DFT results

Calculations on gaseous [Ti(OMe)4]2 with PBE0-D3(BJ) yield a shortest Ti-O distance (centre to ligand) of 1.801 Å, a longest Ti-O distance (centre to ligand) of 2.105 Å, an intrinsic atomic orbital charge on the central Ti of 1.53 e, a Bader charge on the central Ti of 2.35 e and a distance between the two central atoms of 3.277 Å.
With PBE0-D3(BJ), we obtain for gaseous Ti(OH)(OMe)3 a shortest Ti-O distance (centre to ligand) of 1.783 Å, a longest Ti-O distance (centre to ligand) of 1.821 Å, an intrinsic atomic orbital charge on the central Ti of 1.52 e and a Bader charge on the central Ti of 2.33 e.
Calculations on gaseous Ti(OMe)4(py) (py: pyridine) with PBE0-D3(BJ) yield a shortest Ti-O distance (centre to ligand) of 1.816 Å, a longest Ti-O distance (centre to ligand) of 1.832 Å, a Ti-N distance (centre to ligand) of 2.362 Å, an intrinsic atomic orbital charge on the central Ti of 1.51 e and a Bader charge on the central Ti of 2.34 e.
With ωB97X-D3(BJ), we obtain for gaseous Ti(OMe)3(SMe)⁻ (doublet, anion of: (methanethiolato)trimethoxotitanium) a shortest Ti-O distance (center to ligand) of 1.885 Å, a longest Ti-O distance (center to ligand) of 1.914 Å, a Ti-S distance of 2.388 Å, a smallest O-Ti-O angle of 111 degrees, a largest O-Ti-O angle of 117 degrees and a smallest O-Ti-S angle of 104 degrees.
Calculations on gaseous Ti(OMe)4⁻ (doublet, anion of: tetramethoxotitanium) with ωB97X-D3(BJ) yield a shortest Ti-O distance (center to ligand) of 1.911 Å, a longest Ti-O distance (center to ligand) of 1.922 Å, a smallest O-Ti-O angle of 105 degrees and a largest O-Ti-O angle of 118 degrees.